First-principles data

With transition-state theory on HSE06-D3(BJ)//r²SCAN+rVV10, we obtain for the etch step (*O)SiF3 + HF(g) → *OH + SiF4(g) (HF breaking the last Si-O back bond; once the site has reacted with 2 HF) on amorphous SiO2 with 4.1 OH per nm² (at a site where one Si atom starts bonded to F at 1.57, F at 1.57, F at 1.57, O at 1.59 Å, 1.45 nm² cell) (remark: r2SCAN+rVV10 missed its lab check on barriers; one patch of a glass that a learned potential made; one site of one small amorphous model; the surface is metastable, as it has a lower form) a log10 of the rate of crossing the barrier in s⁻¹ (from the gas at 1 Torr, per free site, 250 °C) of -5.0, a log10 of the rate of crossing the barrier in s⁻¹ (from the gas at 1 Torr, per free site, 600 °C) of -2.1, a log10 of the rate constant of crossing the barrier in s⁻¹ (from the adsorbed state, 25 °C) of -11.7, a log10 of the rate constant of crossing the barrier in s⁻¹ (from the adsorbed state, 250 °C) of -1.4 and a log10 of the rate constant of crossing the barrier in s⁻¹ (from the adsorbed state, 600 °C) of 4.1.
With rev-vdW-DF2, we obtain for adsorbed CH3C(CH2)CH3 on Mo(110) (remark: this method missed its lab check on binding energies) a harmonic free energy of adsorption at 10 Pa (200 °C) of -0.33 eV, a harmonic free energy of adsorption at 10 Pa (300 °C) of -0.06 eV and a harmonic free energy of adsorption at 10 Pa (400 °C) of 0.21 eV.
Calculations on the gas-phase reaction Rh(CO)3(NO) → Rh(CO)2(NO) + CO with ωB97M-V//PBE0-D3(BJ) (remark: not checked against measurements) yield a bond dissociation enthalpy at 298 K of 80.5 kJ/mol, a Gibbs energy of reaction at 298 K and 1 bar of 32 kJ/mol, a Gibbs energy of reaction at 500 K and 1 bar of -2 kJ/mol and a Gibbs energy of reaction at 700 K and 1 bar of -35 kJ/mol.
With r²SCAN on r²SCAN+rVV10 geometries, we obtain for a surface Cu atom (bonded to 9 Cu, and to Si of the adsorbate; level with the adsorbate-free surface's top heavy atom; Cu-Cu 2.48 to 2.55 Å, Cu-adsorbate Si 2.73 Å) beside the adsorbed product of the step SiH2Cl2 → SiH2Cl* + Cl* on clean Cu(111) surface (surface coverage 1.14 nm⁻²) (remark: the product may have lower forms) a Bader charge of Cu (ground state) of 0.08 e and a Bader charge of Cu (with the core hole, counting its charge) of 0.58 e.
Calculations on an O atom (bonded to 2 In and 1 Zn; to 3 In without the defect; 1.58 Å from the defect) at interstitial H (charge -1; as a hydroxyl; nearest metals In at 2.6 Å, In at 2.7 Å, In at 2.8 Å, In at 2.8 Å and Zn at 3.1 Å) in a-In–Ga–Zn–O with cation ratio In:Ga:Zn = 4:2:3 with HSE06 on r²SCAN geometries (remark: such values missed their lab check; a learned potential made the glass; it may ionize in a larger cell; metals trap two of the electrons, and in HSE06 such forms are almost never as stable as charge +1; includes a lasting rearrangement of the glass) yield a quadrupole coupling C_Q of ¹⁷O of 3.14 MHz.
Calculations on a nickel interstitial in 4H-carborundum [P63mc, no. 186] (ground-state structure at each charge state q) with HSE06 (remark: not checked against measurements) yield a change in formation energy at a hydrostatic volume change of -1.5% (charge +1, Fermi level at the valence band top) of 209 meV, a change in formation energy at a hydrostatic volume change of +1.5% (charge +1, Fermi level at the valence band top) of -201 meV, a change in formation energy at -2% biaxial strain in the (001) plane (charge +1, Fermi level at the valence band top) of 590 meV, a change in formation energy at +2% biaxial strain in the (001) plane (charge +1, Fermi level at the valence band top) of -392 meV, a change in formation energy at -1% strain under uniaxial stress along [100] in the most favourable orientation (charge +1, Fermi level at the valence band top) of 155 meV and a change in formation energy at +1% strain under uniaxial stress along [100] in the most favourable orientation (charge +1, Fermi level at the valence band top) of -67 meV.
Calculations on gaseous SbI (name: antimony monoiodide) with ωB97M-V without VV10//ωB97X-D3(BJ) yield a dipole moment of 1.45 D.
With r²SCAN, we obtain for a defect pair of phosphorus on the nitrogen site and a native nitrogen interstitial in gallium mononitride (ground-state structure at each charge state q) (remark: not checked against measurements) a transition level above valence band (0/-1) of 2.31 eV, a pressure coefficient of the transition level's height above the valence band (0/-1) of 5 meV/GPa and a pressure coefficient of the transition level's depth below the conduction band (0/-1) of 30 meV/GPa.
With r²SCAN-D4//ωB97X-D3(BJ), we obtain for gaseous SiHF2 (name: difluorosilyl radical) (remark: this method's mean absolute error is over its lab check's limit) an adiabatic electron affinity of 1.52 eV.
With rev-vdW-DF2, we obtain for Ti_Pt in PtSi(011) (Si-terminated, site depth 1.0 Å) (c > a > b cell setting) (remark: this method missed its lab check on pure metals) a substitution energy (Ti taken from solid Ti, Pt returned to solid Pt) of 0.55 eV and a segregation energy (from the like site 4.0 Å deep, negative if this site is favored) of 0.31 eV.
With B3LYP-D4/C-PCM with no outer waters, we obtain for aqueous-phase [Zn(HO2)(H2O)5]+ (octahedral, singlet, ligand bound by 1 O, protonated at O; ligand, in any protonation state: peroxide) a bond length from Zn to the ligand's O of 2.010 Å, a shortest bond length from Zn to water of 2.140 Å and a longest bond length from Zn to water of 2.181 Å.
Calculations on O-vacancy defect near the interface of an amorphous Al2O3 film on amorphous InGa3Zn2O8 (6.7 Å into the amorphous InGa3Zn2O8 from interface 2, total charge +2, reaction: H in the O vacancy + H on a nearby anion → the vacancy + H2) with HISS (remark: one path at one site in one model; not checked against measurements) yield a reverse barrier of 0.29 eV.
With LAK on r²SCAN geometries, we obtain for an O atom (bonded to 2 Ga and 1 Zn at 1.81 to 2.03 Å) in amorphous Ga-Zn mixed oxide with a molar Ga-to-Zn ratio of 2:1 (defect-free, melt-quenched sample 1) (remark: such values missed their lab check; a learned potential made the glass) a quadrupole coupling C_Q of ¹⁷O of 3.93 MHz.
Calculations on As on N's site in β-Si3N4 [P63/m] (6h N site, neutral, As relaxed off the site, 1e20 defects/cm³, averaged over directions) with HSE06 (partly with r²SCAN force constants) + T-matrix and Boltzmann transport (remark: the same calculation in r2SCAN missed its lab check; may not be converged in the phonon mesh; this method makes the pure crystal's conductivity far too high) yield a lattice thermal conductivity at 200 K of 99.9 W/(m K), a lattice thermal conductivity at 400 K of 59.4 W/(m K) and a lattice thermal conductivity at 600 K of 44.0 W/(m K).
With PBE0-D3(BJ)/SMD//B3LYP-D4, we obtain for the aqueous cleavage of the Si-H bond of Si(OSiH3)3-H (a cluster model of silicon's native oxide) by water (helped by ethylenediamine) (3 additional explicit water molecules, 1 M etchant, associative mechanism) (remark: this method missed its lab check) a Gibbs energy of the reactant complex relative to the separated reactants (25 °C) of 28.9 kJ/mol, a Gibbs energy of the first transition state relative to the separated reactants (Si-O forms and H transfer, 25 °C) of 51.4 kJ/mol, a Gibbs energy of the intermediate relative to the separated reactants (adduct, 25 °C) of 30.1 kJ/mol, a Gibbs energy of the second transition state relative to the separated reactants (Si-H breaks and 2 H transfers, 25 °C) of 57.9 kJ/mol and a Gibbs energy of the product complex relative to the separated reactants (25 °C) of -71.7 kJ/mol.
Calculations on intermetallic Ti2Rh [I4/mmm, no. 139] with r²SCAN + Boltzmann transport (remark: this method missed its lab check) yield an electron mean free path at 295 K, as ρλ over the phonon-limited resistivity (along a) of 16.0 nm, an electron mean free path at 295 K, as ρλ over the phonon-limited resistivity (along c) of 14.0 nm, a current-weighted electron mean free path at 295 K (along a) of 16.4 nm and a current-weighted electron mean free path at 295 K (along c) of 15.4 nm.